a-Ga2O3, Ga atom (bonded to 4 O; to 5 O without the defect; 2.43 Å from the defect) at an O vacancy holding one H (charge +1; as H on metal; the missing O was bonded to 3 Ga; nearest metals Ga at 1.9 Å, Ga at 2.0 Å, Ga at 2.4 Å, Ga at 2.8 Å and Ga at 3.6 Å) / DFT (r2SCAN) (remark: not checked against measurements; a learned potential made the glass; without the cell's charged background, about 0.2 eV higher per unit of positive charge; with the core hole its sign may differ) / initial-state ΔBE(Ga 1s) vs. the Ga mean in the defect-free film 0.72 eV / initial-state contribution to the Ga 1s binding energy shift, referenced to the same atom with no defect present 0.45 eV
amorphous phase of In-Ga-Zn-O with 2:3:1 cation stoichiometry, Ga atom (bonded to 4 O; to 5 O without the defect; 3.90 Å from the defect) at an O vacancy holding one H (charge +1; as H on metal; the missing O was bonded to 1 In, 1 Ga and 2 Zn; nearest metals Zn at 1.9 Å, Zn at 2.0 Å, Ga at 2.1 Å, In at 2.4 Å and In at 3.3 Å) / DFT (r2SCAN) (remark: not checked against measurements; a learned potential made the glass; without the cell's charged background, about 0.2 eV higher per unit of positive charge; with the core hole its sign may differ) / initial-state ΔBE(Ga 1s) vs. the Ga mean in the defect-free film -0.13 eV / initial-state contribution to the Ga 1s binding energy shift, referenced to the same atom with no defect present -0.16 eV
amorphous oxide of In and Ga in the atomic ratio 1:5, Ga atom (neighbours O at 1.84, 1.87 and 1.87 Å; H at 1.54 Å; nearest metal Ga at 3.13 Å; 1.54 Å from the defect) at an O vacancy holding two H (charge 0; as two H on metals; the missing O was bonded to 1 In and 2 Ga; nearest metals Ga at 2.0 Å, In at 2.0 Å, Ga at 2.4 Å, Ga at 3.0 Å and Ga at 3.2 Å) / DFT (r2SCAN) (remark: not checked against measurements; a learned potential made the glass; with the core hole its sign may differ) / initial-state ΔBE(Ga 1s) vs. the Ga mean in the defect-free film 0.23 eV / initial-state contribution to the Ga 1s binding energy shift, referenced to the same atom with no defect present 0.01 eV
amorphous oxide of Ga and Zn in the atomic ratio 5:1, Ga atom (bonded to 4 O; 2.99 Å from the defect) at an O vacancy (charge 0; the missing O was bonded to 3 Ga; nearest metals Ga at 1.5 Å, Ga at 1.7 Å, Ga at 2.9 Å, Ga at 3.0 Å and Zn at 3.5 Å) / DFT (r2SCAN) (remark: not checked against measurements; a learned potential made the glass; with the core hole its sign may differ) / initial-state ΔBE(Ga 1s) vs. the Ga mean in the defect-free film 0.13 eV / initial-state contribution to the Ga 1s binding energy shift, referenced to the same atom with no defect present -0.12 eV
amorphous In-Ga-Zn oxide (In:Ga:Zn = 1:4:1), Ga atom (bonded to 4 O; 3.87 Å from the defect) at an O vacancy holding two H (charge +2; as one H on metal and a hydroxyl; the missing O was bonded to 2 Ga and 1 Zn; nearest metals Ga at 1.9 Å, Ga at 2.2 Å, Zn at 2.6 Å, Ga at 3.0 Å and Ga at 3.6 Å) / DFT (r2SCAN) (remark: not checked against measurements; a learned potential made the glass; without the cell's charged background, about 0.2 eV higher per unit of positive charge; with the core hole its sign may differ) / initial-state ΔBE(Ga 1s) vs. the Ga mean in the defect-free film 0.14 eV / initial-state contribution to the Ga 1s binding energy shift, referenced to the same atom with no defect present 0.00 eV
amorphous InGaZnO4 of low density (4.75 g/cm³), Ga atom (bonded to 4 O; 3.83 Å from the defect) at an O vacancy holding one H (charge +1; as H on metal; the missing O was bonded to 2 In and 1 Ga; nearest metals Ga at 1.7 Å, In at 2.2 Å, In at 2.3 Å, Ga at 3.0 Å and Zn at 3.1 Å) / DFT (r2SCAN) (remark: not checked against measurements; a learned potential made the glass; without the cell's charged background, about 0.2 eV higher per unit of positive charge; with the core hole its sign may differ) / initial-state ΔBE(Ga 1s) vs. the Ga mean in the defect-free film 0.06 eV / initial-state contribution to the Ga 1s binding energy shift, referenced to the same atom with no defect present -0.09 eV
amorphous oxide of Ga and Zn in the atomic ratio 2:1, Ga atom (bonded to 5 O; 2.51 Å from the defect) at an O vacancy holding one H (charge +1; as H on metal; the missing O was bonded to 3 Ga; nearest metals Ga at 1.6 Å, Ga at 2.7 Å, Ga at 3.2 Å, Ga at 3.4 Å and Zn at 3.4 Å) / DFT (r2SCAN) (remark: not checked against measurements; a learned potential made the glass; without the cell's charged background, about 0.2 eV higher per unit of positive charge; with the core hole its sign may differ) / initial-state ΔBE(Ga 1s) vs. the Ga mean in the defect-free film 0.43 eV / initial-state contribution to the Ga 1s binding energy shift, referenced to the same atom with no defect present 0.35 eV
amorphous Ga-Zn oxide (Ga:Zn = 1:1), Ga atom (with a share of the trapped electrons; neighbours O at 1.87, 1.90 and 1.93 Å; nearest metal Ga at 2.71 Å; 1.58 Å from the defect) at an O vacancy (charge 0; the missing O was bonded to 2 Ga and 1 Zn; nearest metals Ga at 1.2 Å, Ga at 1.6 Å, Zn at 2.1 Å, Zn at 2.8 Å and Ga at 3.2 Å) / DFT (r2SCAN) (remark: not checked against measurements; a learned potential made the glass; with the core hole its sign may differ) / initial-state ΔBE(Ga 1s) vs. the Ga mean in the defect-free film 0.26 eV / initial-state contribution to the Ga 1s binding energy shift, referenced to the same atom with no defect present 0.13 eV
amorphous oxide of In and Ga in the atomic ratio 1:1, Ga atom (bonded to 5 O; 2.35 Å from the defect) at interstitial H (charge +1; as a hydroxyl; nearest metals Ga at 2.4 Å, Ga at 2.4 Å, In at 2.8 Å, In at 2.9 Å and Ga at 3.0 Å) / DFT (r2SCAN) (remark: not checked against measurements; a learned potential made the glass; includes a lasting rearrangement of the glass; without the cell's charged background, about 0.2 eV higher per unit of positive charge; with the core hole its sign may differ) / initial-state ΔBE(Ga 1s) vs. the Ga mean in the defect-free film 0.15 eV / initial-state contribution to the Ga 1s binding energy shift, referenced to the same atom with no defect present 0.17 eV
amorphous oxide of In and Ga in the atomic ratio 1:2, Ga atom (with a share of the trapped electrons; neighbours O at 1.85, 1.86 and 2.00 Å; nearest metal In at 2.79 Å; 1.47 Å from the defect) at an O vacancy (charge 0; the missing O was bonded to 2 In and 1 Ga; nearest metals Ga at 1.5 Å, In at 1.8 Å, In at 2.3 Å, Ga at 3.4 Å and Ga at 3.4 Å) / DFT (r2SCAN) (remark: not checked against measurements; a learned potential made the glass; with the core hole its sign may differ) / initial-state ΔBE(Ga 1s) vs. the Ga mean in the defect-free film 0.16 eV / initial-state contribution to the Ga 1s binding energy shift, referenced to the same atom with no defect present 0.53 eV
amorphous In-Ga oxide (In:Ga = 2:1), Ga atom (neighbours O at 1.88, 1.91, 1.96 and 2.21 Å; H at 1.56 Å; nearest metal Ga at 2.79 Å; 1.56 Å from the defect) at interstitial H (charge -1; as H on metal; nearest metals Ga at 1.6 Å, In at 2.1 Å, Ga at 3.0 Å, Ga at 3.1 Å and Ga at 3.4 Å) / DFT (r2SCAN) (remark: not checked against measurements; a learned potential made the glass; usually not the lowest form at this charge; without the cell's charged background, about 0.2 eV higher per unit of positive charge; with the core hole its sign may differ) / initial-state ΔBE(Ga 1s) vs. the Ga mean in the defect-free film -0.48 eV / initial-state contribution to the Ga 1s binding energy shift, referenced to the same atom with no defect present -0.43 eV
amorphous In-Ga-Zn oxide (In:Ga:Zn = 1:2:1), Ga atom (bonded to 5 O; 3.97 Å from the defect) at interstitial H (charge +1; as a hydroxyl; nearest metals Ga at 2.4 Å, Ga at 2.4 Å, Zn at 2.6 Å, Zn at 2.7 Å and In at 2.8 Å) / DFT (r2SCAN) (remark: not checked against measurements; a learned potential made the glass; without the cell's charged background, about 0.2 eV higher per unit of positive charge; with the core hole its sign may differ) / initial-state ΔBE(Ga 1s) vs. the Ga mean in the defect-free film 0.03 eV / initial-state contribution to the Ga 1s binding energy shift, referenced to the same atom with no defect present 0.00 eV